At the RPBE ΔSCF on r2SCAN+rVV10 geometries level, a B atom (bonded to 3 Cl, and to 3 Mo of the surface) of intact adsorbed BCl3 on bare Mo(110) surface (coverage = 0.89/nm2) (remark: its lab check passed, but had no case like this; at best metastable, as a reacted form is lower) shows a core-level B 1s binding energy (from the Fermi level, calibrated to one measured line) of 191.97 eV.
According to PBEsol ΔSCF on r2SCAN geometries, an added B atom (bonded to 3 O at 1.36 to 1.42 Å; 2.4 Å into the amorphous HfO2 from the electrode's outer plane) at interstitial B (2.4 Å into the amorphous HfO2 from the electrode's outer plane) in a stack of amorphous HfO2 film with TiN(001) top and bottom electrodes and 5.2 × 10¹⁴ cm⁻² of extra oxygen (remark: atoms' shifts narrowly missed their lab check; one small model of the interface; the stack has a lower, rebuilt form; includes a wider rearrangement of the stack; the oxide's binding energies are probably too high) has a core-level B 1s binding energy (from the Fermi level, calibrated to one measured line) of 192.21 eV.
At the HSE06 ΔSCF on r2SCAN+rVV10 geometries level, a B atom (bonded to 3 Cl, and to O of the surface) of intact adsorbed BCl3 on α-cristobalite SiO2(101) with OSiMe3 and OH coverages of 2.4 and 2.4 nm⁻² (coverage = 0.61/nm2) (remark: its lab check passed, but had no case like this; one of several forms of this termination; at best metastable, as a reacted form is lower) shows a core-level B 1s binding energy (from the vacuum level of the adsorbate-free surface, calibrated to one measured line) of 198.29 eV.
According to PBEsol ΔSCF on r2SCAN+rVV10 geometries, a B atom (bonded to 3 F, and to N of the surface) of intact adsorbed BF3 on β-Si3N4(0001) with 6.0 NH2 and 6.0 NH per nm² (coverage 0.67 per nm²) (remark: its lab check passed, but had no case like this) has a core-level B 1s binding energy (from the vacuum level of the adsorbate-free surface, calibrated to one measured line) of 197.55 eV.
According to PBEsol ΔSCF on r2SCAN+rVV10 geometries, a B atom (in B2H6; bonded to 4 H, and to Ta of the surface) of reacted B2H6 (rearranged) on bare, distorted (100) surface of cubic TaN (coverage = 0.65/nm2) (remark: its lab check passed, but had no case like this; the thin slab distorts; the surface is metastable, as it has a lower form; the slab is probably too thin, so it may be 0.4 eV off; other products may be lower) has a core-level B 1s binding energy (from the Fermi level, calibrated to one measured line) of 189.67 eV.
At the HSE06 ΔSCF on r2SCAN+rVV10 geometries level, a B atom (bonded to H and 2 N; one of 3 alike) of gaseous borazine (single molecule in vacuum) shows a core-level B 1s binding energy (from the vacuum level, calibrated to one measured line) of 196.04 eV and a core-level B 1s binding-energy shift (relative to B bonded to 3 Cl in gaseous BCl3) of -3.94 eV.
At the PBEsol ΔSCF on r2SCAN+rVV10 geometries level, a B atom (bonded to 4 H and B) of intact adsorbed B2H6 on bare NiSi(010), in the setting Pnma, whose b is the shortest axis (coverage 0.89 per nm²) (remark: its lab check passed, but had no case like this; the thin slab distorts; the surface is metastable, as it has a lower form; at best metastable, as a reacted form is lower; a bond of the surface opens) shows a core-level B 1s binding energy (from the Fermi level, calibrated to one measured line) of 189.22 eV.
According to RPBE ΔSCF on r2SCAN+rVV10 geometries, a B atom (in B2H6; bonded to 3 H, and to Si and Ti of the surface) of reacted B2H6 (rearranged) on pristine C54 TiSi2(001) (coverage = 0.64/nm2) (remark: its lab check passed, but had no case like this; the thin slab distorts; the surface is metastable, as it has a lower form; other products may be lower) has a core-level B 1s binding energy (from the Fermi level, calibrated to one measured line) of 189.17 eV.
At the RPBE ΔSCF on r2SCAN+rVV10 geometries level, a B atom (bonded to O and 3 Ir of the surface) of reacted BH3 (split into B (on Ir and O), 2 × H (on Ir) and OH (with O from the slab, with no bond to the surface)) on Ir(111), with a quarter layer of O in fcc hollows (2×2) (coverage 0.98 per nm²) (remark: its lab check passed, but had no case like this; other products may be lower) shows a core-level B 1s binding energy (from the Fermi level, calibrated to one measured line) of 190.07 eV.
At the r2SCAN ΔSCF on r2SCAN+rVV10 geometries level, a B atom (bonded to 3 Cl, and to Ru of the surface) of intact adsorbed BCl3 on Ru(0001), with a quarter layer of O in hcp hollows (2×2) (coverage 0.99 per nm²) (remark: its lab check passed, but had no case like this; at best metastable, as a reacted form is lower) shows a core-level B 1s binding energy (from the Fermi level, calibrated to one measured line) of 190.91 eV.
According to PBEsol ΔSCF on r2SCAN+rVV10 geometries, a B atom (in BBr2; bonded to 2 Br, and to 3 Cu of the surface) of reacted BBr3 (split into BBr2 (on Cu) and Br (on Cu)) on bare Cu(111) surface (coverage = 1.14/nm2) (remark: its lab check passed, but had no case like this; other products may be lower) has a core-level B 1s binding energy (from the Fermi level, calibrated to one measured line) of 190.39 eV.
At the r2SCAN ΔSCF on r2SCAN+rVV10 geometries level, a B atom (bonded to 3 C, and to Si of the surface) of intact adsorbed BMe3 on unpassivated silicon (100) in the p(2×2) tilted-dimer structure (coverage = 0.85/nm2) (remark: its lab check passed, but had no case like this; at best metastable, as a reacted form is lower) shows a core-level B 1s binding energy (from the vacuum level of the adsorbate-free surface, calibrated to one measured line) of 192.05 eV.